formula	space group	functional	result
BaAlBO$_{4}$	Pna2$_{1}$	r2SCAN	theoretical minimum direct energy gap 5.04 eV
TiBAsO$_{6}$	C2	HSE06	ΔE$_{f}$ -2.17 eV/atom